First-principles data

[DFT (r2SCAN)] stannite-type Ag2ZnSnS4: rms displacement along one axis (S, 0 K) = 5.4 pm, rms displacement along one axis (S, 300 K) = 12.1 pm, rms displacement along one axis (Zn, 0 K) = 5.1 pm, rms displacement along one axis (Zn, 300 K) = 12.5 pm, rms displacement along one axis (Ag, 0 K) = 5.8 pm, rms displacement along one axis (Ag, 300 K) = 19.0 pm
[DFT (r2SCAN)] YAB (YAl3(BO3)4): rms displacement along one axis (Y, 0 K) = 3.7 pm, rms displacement along one axis (Y, 300 K) = 7.1 pm
[DFT (r2SCAN)] stannite Cu2HgGeS4 (I-42m): rms displacement along one axis (Hg, 0 K) = 4.4 pm, rms displacement along one axis (Hg, 300 K) = 14.2 pm
[DFT (r2SCAN)] In3AlAs4 (P-43m): rms displacement along one axis (Al, 0 K) = 5.3 pm, rms displacement along one axis (Al, 300 K) = 9.9 pm, rms displacement along one axis (As, 0 K) = 4.2 pm, rms displacement along one axis (As, 300 K) = 9.6 pm, rms displacement along one axis (In, 0 K) = 4.1 pm, rms displacement along one axis (In, 300 K) = 10.6 pm
[DFT (r2SCAN)] 3C-SiC (F-43m): rms displacement along one axis (C, 0 K) = 4.7 pm, rms displacement along one axis (C, 300 K) = 5.4 pm, rms displacement along one axis (Si, 0 K) = 3.9 pm, rms displacement along one axis (Si, 300 K) = 4.9 pm
[DFT (r2SCAN)] tetragonal AgGaS2: rms displacement along one axis (S, 0 K) = 5.2 pm, rms displacement along one axis (S, 300 K) = 11.3 pm, rms displacement along one axis (Ga, 0 K) = 4.4 pm, rms displacement along one axis (Ga, 300 K) = 10.4 pm, rms displacement along one axis (Ag, 0 K) = 5.5 pm, rms displacement along one axis (Ag, 300 K) = 17.1 pm
[DFT (r2SCAN)] beta-SrCN2 (R-3m): rms displacement along one axis (C, 0 K) = 6.1 pm, rms displacement along one axis (C, 300 K) = 11.4 pm, rms displacement along one axis (N, 0 K) = 6.8 pm, rms displacement along one axis (N, 300 K) = 13.2 pm, rms displacement along one axis (Sr, 0 K) = 4.5 pm, rms displacement along one axis (Sr, 300 K) = 11.8 pm
[DFT (r2SCAN)] Mg3CdSe4 (P-43m): rms displacement along one axis (Mg, 0 K) = 6.1 pm, rms displacement along one axis (Mg, 300 K) = 12.3 pm, rms displacement along one axis (Se, 0 K) = 4.6 pm, rms displacement along one axis (Se, 300 K) = 11.4 pm, rms displacement along one axis (Cd, 0 K) = 4.6 pm, rms displacement along one axis (Cd, 300 K) = 13.1 pm